First-principles data

At the GGA-PBEsol level, orthorhombic Sn₂SiGeO₈ in Immm, orthorhombic (remark: doubtful: it includes the strain energy of another functional's geometry) shows an energy of mixing from SnSiO4 and SnGeO4 in the Cmmm structure of 2.781 meV/atom.